First-principles data

formula & space group & case & functional & theoretical smallest valence-to-conduction band gap at the same k-point [eV] \\
\hline
NaRa2O6Br & Fm-3m & -1.5% biaxial strain in the (001) plane & optB88-vdW & 0.413 \\